Simulation summary

Formula; Symmetry; Case; experimental value; Functional; Remark; Result
aluminium niobate (AlNbO4); P2; Nb-site Ta (Ta_Nb) (site 2 of 2), 16.7% Ta-doped; -; B3PW91; -; "calculated largest energy gap near the Fermi level 5.179 eV; calculated highest occupied to lowest unoccupied eigenvalue gap 5.179 eV"
La2ScIr4Ga3; C222; Ir-site Pd (Pd_Ir) (site 3 of 3), site fraction 1/12; -; DFT (PBEsol); -; average DOS within approximately ±0.4 eV of the Fermi level 0.585 states/eV per atom
CoMoP2; P63/mmc; neutral Mo antisite on the P site (Mo_P), 32 atoms per supercell; -; DFT (r2SCAN); -; "mean outward displacement of first-shell atoms from the defect site 0.132 Å; largest atomic shift in the host crystal 0.290 Å"
Ni2HfGe2; P4/nmm; (100) surface, 3.8 Å film; -; WC; -; workfunction 4.4 eV
BaPtZn3; I4mm; -; -; DFT (PBEsol); -; average DOS within approximately ±0.4 eV of the Fermi level 0.476 states/eV per atom
K2HgTe2; C2/m; (0 1 0) surface, 14.1 Å thin film; -; PBEsol+D3(BJ); -; E_vac − E_VBM 4.7 eV
BaLaAu4; I-4m2; Au-site Cu (Cu_Au) (site 1 of 2), site fraction 1/20; -; DFT (PBEsol); -; average DOS within approximately ±0.4 eV of the Fermi level 0.523 states/eV per atom
hcp nickel; P63/mmc; (11-20) surface, 4.9 Å thin film; Ni (Fm-3m): mean surface energy = 2.28 J/m² (crystal-vapor); MACE-MPA-0 (machine-learned potential); -; specific surface energy 2.6 J/m2
Ag3Sn4; C2/m; (0 0 1) surface, 16.6 Å thin film; -; hybrid DFT (HSE06); -; workfunction 4.2 eV
InGa3TeSe2S; Pm; -; -; r2SCAN+D3(BJ); -; "volumetric mass density 4.961 g/cm3; average nearest-neighbor distance 2.470 Å; lattice parameter a 6.641 Å; unit cell dimension b 3.846 Å; lattice parameter c 8.722 Å; interaxial angle β in the conventional cell 105.4 °"
Ga7P6Sb; R3m; neutral P vacancy (site 6 of 6), 42-atom cell; -; hybrid DFT (HSE06); -; calculated highest occupied to lowest unoccupied eigenvalue gap 0.000 eV
Ru5RhPt2; P3m1; -; -; PET-OMAD-S (machine-learned potential); -; "elastic constant C44 81.23 GPa; VRH Poisson's ratio 0.320; vL (polycrystal) 5.577 km s⁻¹; transverse elastic wave velocity in the polycrystal 2.867 km s⁻¹; Debye temperature (elastic) 399.0 K"
InGaAs2; P-4m2; neutral In antisite on the Ga site (In_Ga), relative to the pure elements, supercell of 32 atoms; -; r2SCAN+SOC; -; E_f 0.1 eV
Mg4HgSeTe4; I-4; -; -; DFT (PBEsol); -; bulk modulus B0 39 GPa
MoFe4; I4/m; (110) surface, 9.0 Å film; -; DFT (r2SCAN); doubtful; workfunction 3.9 eV
Sr2AuIn3; Cm; Tl substituting for In (site 3 of 3), 1 in 12; -; mBEEF; -; average DOS within approximately ±0.4 eV of the Fermi level 0.438 states/eV per atom